Computed values

[scalar-relativistic CCSD(T)] an isolated pair of neutral Xe and Bi atoms, lowest electronic state found, relative to the separate atoms (remark: not checked against measurements): E_int at R = 0.8 Å = 997.8 eV, E_int at R = 0.9 Å = 633.7 eV, E_int at R = 1 Å = 407.5 eV, E_int at R = 1.1 Å = 267.2 eV
[DFT-r2SCAN] SrRh₂As₂ [No. 139], r2SCAN-relaxed structure: a-axis ρ₀λ figure of merit in the constant-mean-free-path approximation = 14.0 ×10⁻¹⁶ Ω m², c-axis ρ₀λ figure of merit in the constant-mean-free-path approximation = 16.7 ×10⁻¹⁶ Ω m², constant-mean-free-path ρλ (harmonic mean over the three principal axes) = 14.8 ×10⁻¹⁶ Ω m²
[RPBE//r²SCAN+rVV10] H-covered Ge(001)-2×1, reaction H* + H* → H2(g) (recombinative desorption) at the two atoms of one dimer (Ge-H and Ge-H), 2.56 nm² cell (remark: not checked against measurements): energy of reaction to the separated products = 0.86 eV, energy change of reaction up to the adsorbed products = 0.88 eV, desorption energy of the gaseous product = -0.02 eV
[RPBE//rev-vdW-DF2] reaction Zr(CH3)(Cp)* → Zr(Cp)* + CH3* on Si-terminated ZrSi2(021) (axes c < a < b) (remark: this method puts whole depositions too far uphill): reaction energy E_rxn, non-interacting separate adsorbates = -1.23 eV
[r²SCAN+rVV10] 4-layer stack of InSe in AbbA BccB CaaC AbbA stacking, stacking written from the bottom layer up, anion sites capitalized (remark: not checked against measurements): layer-layer binding energy per vdW interface = 14.89 meV/Å², ΔV (top vacuum − bottom vacuum) = -1.8 mV, vertical 2D polarization (up is positive) = -0.016 pC/m
[harmonic transition-state theory on r²SCAN+rVV10//rev-vdW-DF2] reaction Ru(cyclo[C(CHCH3)CHCHCHCH])(EtCp)* → Ru(EtCp)* + cyclo[C(CHCH3)CHCHCHCH]* on Ru(10-11) (remark: the same calculation in rev-vdW-DF2 missed its lab check on barriers; close to its periodic image, so may depend on the cell's size; no saddle, and the path may rise further): log₁₀ of the forward rate constant kf (s⁻¹) at 200 °C = -0.6, log₁₀ of the forward rate constant kf (s⁻¹) at 300 °C = 1.9, log₁₀ of the forward rate constant kf (s⁻¹) at 400 °C = 3.7, log10 of the site-normalized backward rate constant in s⁻¹ at unit coverages, 300 °C = -5.0
[RPBE//rev-vdW-DF2] BO adsorbed on NiSi(111) exposing both Ni and Si atoms (remark: the same calculation in rev-vdW-DF2 missed its lab check): formation energy referenced to gas-phase BH₃, H₂O and H₂ = -1.77 eV
[transition-state theory on ωB97M-V//r²SCAN+rVV10] hydroxylated monoclinic-phase HfO₂ (1̄11), OH site density 2.3 per nm² terminal plus 2.3 per nm² bridging, reaction Mo(CO)6 → Mo(CO)5* + CO (neutral ligand's displacement), surface cell area 1.31 nm² (remark: not checked against measurements; a more strongly bound state lies off this path; the barrier may be largely the molecule's release from another site): log10 k_ads→TS (k in s⁻¹) at 100 °C = -3.6, log10 k_ads→TS (k in s⁻¹) at 200 °C = -0.1, log10 k_ads→TS (k in s⁻¹) at 300 °C = 2.1, log10 k_ads→TS (k in s⁻¹) at 400 °C = 3.7
[DFT-PBEsol] B27 TiSi (remark: not checked against measurements): combined area of the spin-up and spin-down Fermi surfaces = 10.2 Å⁻², ⟨vF⟩ = 3.76 ×10⁵ m/s, density of states at the Fermi level = 0.252 states/(eV atom)
[r²SCAN+rVV10] rock salt GaN with Ca on 4.17% of the cation sites and Hf on 4.17% of the cation sites, stress-free, one quasi-random Ga44Ca2Hf2N48 cell: mean Bader net atomic charge on gallium = 1.74 e, mean Bader net atomic charge on hafnium = 2.46 e, mean Bader net atomic charge on calcium = 1.43 e, mean Bader net atomic charge on nitrogen = -1.75 e
[DFT-r2SCAN] O-vacancy defect in a-In-Ga-Zn-O of metal composition In:Ga:Zn = 3:2:1 (atomic), S6 (174-atom structural model) (remark: a learned potential made the glass; not checked against measurements): long-range migration barrier from the lowest-energy site, charge state +2 = 1.30 eV
[RPBE//rev-vdW-DF2] reaction 1.321 NbSi2(s) + NbI5(g) → 0.4643 Nb5Si3(s) + 5/4 SiI4(g) (remark: this method missed its lab check, putting depositions too far uphill): reaction energy (electronic) = -0.25 eV, Gibbs free energy of reaction at 200 °C and 1 bar partial pressure of each gas = -0.42 eV, Gibbs free energy of reaction at 300 °C and 1 bar partial pressure of each gas = -0.45 eV, Gibbs free energy of reaction at 400 °C and 1 bar partial pressure of each gas = -0.48 eV
[RPBE] C54 TiSi₂, As_Si–Va_Si pair, most stable configuration on the diffusion path (remark: a rival form or path lies close; not checked against measurements): lowest principal elastic dipole moment (positive sign: defect expands the lattice) = -0.7 eV, middle principal value of the elastic dipole tensor Pij (positive = expands the crystal) = 0.9 eV, highest principal component of the elastic dipole tensor, P_max (positive for expansion of the host) = 2.9 eV
[LAK on r²SCAN geometries] amorphous multicomponent oxide with In, Ga and Zn cations in a mole ratio of 2:3:1, O atom (bonded to 2 In and 1 Zn at 1.86 to 2.14 Å), pristine structure from quench run 2 (remark: such values missed their lab check; a learned potential made the glass): ¹⁷O quadrupole coupling constant (C_Q) = 3.38 MHz
[harmonic transition-state theory on RPBE//rev-vdW-DF2] *SiBrCl₃ → *SiBrCl₂ + *Cl on TaSi₂(101̄2) (Si-terminated): log10 of the site-normalized backward rate constant in s⁻¹ at unit coverages, 300 °C = 0.8, common logarithm of the reaction probability per molecule striking the surface from the gas at 300 °C = -13.2
[RPBE//rev-vdW-DF2] CH₂CHCHC* → CHCHCHC* + H* on Rh(111) (remark: not checked against measurements): reaction energy E_rxn, non-interacting separate adsorbates = 0.15 eV